bare Cu(111), RuO4 adsorbed on a full inhibitor layer of diethyl sulfide (bound by Et2S → C4H9S* + ½ H2; 2.7 per nm²), 1.48 nm² cell by r2SCAN+rVV10 (remark: the inhibitors move aside, over an unknown barrier) → shortest distance from the molecule's O to the surface's Cu 1.97 Å, height of the precursor's Ru above the undisturbed layer's top heavy atom -1.3 Å, net Bader charge of the adsorbed molecule -2.14 e